* a-Si3N4 slab terminated by NH2 (4.3 nm⁻²) and NH (4.3 nm⁻²), reaction [C11H19O2]* + Hf(NMe2)4 → NMe2* + [C11H19O2]Hf(NMe2)3 (Hf(NMe2)4 = tetrakis(dimethylamido)hafnium) at a full inhibitor layer of 2,2,6,6-tetramethyl-3,5-heptanedione (enol) (bound by Hthd + NH2* → C11H19O2* + NH3; 1.7 per nm²), 1.16 nm² supercell: optB88-vdW//r2SCAN+rVV10 (remark: not checked against measurements; from a constrained structure, not a true saddle; its edge-sharing tetrahedra may be unusually reactive; one patch of a glass that a learned potential made; the slab has a lower form) apparent activation energy relative to the separated reactants 6.18 eV, activation barrier relative to the adsorbed state 7.11 eV
* amorphous SiO2 with 4.1 OH per nm², reaction O-H* + Ru(acac)3 → O-Ru(acac)2* + Hacac (Ru(acac)3 = tris(acetylacetonato)ruthenium) at a full inhibitor layer of bis(dimethylamino)dimethylsilane (bound by SiMe2(NMe2)2 + H* → SiC4H12N* + C2H7N; 2.1 per nm²), 1.45 nm² cell: optB88-vdW//r2SCAN+rVV10 (remark: not checked against measurements; one patch of a glass that a learned potential made; the slab has a lower form) apparent activation energy relative to the separated reactants 1.88 eV, ΔE, separated reactants → adsorbed products 1.24 eV, reaction energy to the fully separated products, referenced to the separated reactants 1.28 eV
* amorphous HfO2 with 6.7 OH per nm², reaction O-H* + HfCp(NMe2)3 → O-Hf(C5H5)(NMe2)2* + HNMe2 (HfCp(NMe2)3 = (cyclopentadienyl)tris(dimethylamido)hafnium) at a full inhibitor layer of acetylacetone (enol) (bound by Hacac + OH* → C5H7O2* + H2O; 3.3 per nm²), 1.19 nm² cell: r2SCAN+rVV10 (remark: not checked against measurements; a higher saddle may lie on the way; a surface atom is drawn up, over an unknown barrier; an unconfirmed saddle; one patch of a glass that a learned potential made) apparent activation energy relative to the separated reactants 1.67 eV, activation barrier relative to the adsorbed state 2.41 eV, ΔETS = ETS(with inhibitor) − ETS(without inhibitor), best site on each surface 3.40 eV
* amorphous Al2O3 with 7.2×10¹⁴ OH/cm², reaction O-H* + butanal → O-(butanal·H)*, 1.11 nm² supercell: HSE06-D3(BJ)//r2SCAN+rVV10 (remark: r2SCAN+rVV10 missed its lab check on barriers; one patch of a glass that a learned potential made; other bonds change too; the slab has a lower form) apparent activation energy relative to the separated reactants -0.13 eV
* bare Ru(0001), reaction [C2H5S]* + Ru(tmm)(CO)3 → [C2H5S]Ru(tmm)(CO)2* + CO (Ru(tmm)(CO)3 = tricarbonyl(trimethylenemethane)ruthenium) at a full inhibitor layer of ethanethiol (bound by EtSH → C2H5S* + ½ H2; 6.3 per nm²), 1.57 nm² cell: rev-vdW-DF2//r2SCAN+rVV10 (remark: not checked against measurements; from a constrained structure, not a true saddle) apparent activation energy relative to the separated reactants 5.01 eV, activation barrier relative to the adsorbed state 5.29 eV
* bare W(110), reaction WCl5 → WCl4* + Cl* at a full inhibitor layer of butanethiol (bound by BuSH → C4H9* + S* + ½ H2; 2.7 per nm²), 1.48 nm² cell: rev-vdW-DF2//r2SCAN+rVV10 (remark: not checked against measurements; the inhibitors move aside, over an unknown barrier; the top may be a constrained point on the way into the layer) apparent activation energy relative to the separated reactants -0.98 eV
* bare Mo(110), reaction OctPO3H2 → C8H18O3P* + H* (by C-H scission; OctPO3H2 = octylphosphonic acid), 1.54 nm² cell: optB88-vdW//r2SCAN+rVV10 (remark: r2SCAN+rVV10 missed its lab check on barriers) apparent activation energy relative to the separated reactants -1.45 eV
* clean TiN(100), reaction C4H9S* + H2O → BuSH + OH* at a full inhibitor layer of butanethiol (bound by BuSH → C4H9S* + ½ H2; 5.6 per nm²), 1.78 nm² supercell: rev-vdW-DF2//r2SCAN+rVV10 (remark: r2SCAN+rVV10 missed its lab check on layers' densities and losses) apparent activation energy relative to the separated reactants -0.50 eV, ΔE, separated reactants → adsorbed products -0.60 eV, reaction energy to the fully separated products, referenced to the separated reactants 0.16 eV, reaction energy from the separated reactants to the separated products, with the surface annealed -0.06 eV, byproduct desorption energy, E_des 0.76 eV
* amorphous Ta2O5 with 4.7 OH per nm², reaction O-H* + MoCl5 → O-MoCl4* + HCl at a full inhibitor layer of acetic acid (bound by AcOH + OH* → C2H3O2* + H2O; 3.9 per nm²), less one molecule per cell,, 1.27 nm² cell: rev-vdW-DF2//r2SCAN+rVV10 (remark: not checked against measurements; one patch of a glass that a learned potential made; the slab has a lower form) apparent activation energy relative to the separated reactants -0.36 eV, activation barrier relative to the adsorbed state 1.04 eV, ΔETS = ETS(with inhibitor) − ETS(without inhibitor), best site on each surface 1.58 eV, ΔE, separated reactants → adsorbed products -1.27 eV, reaction energy to the fully separated products, referenced to the separated reactants -0.99 eV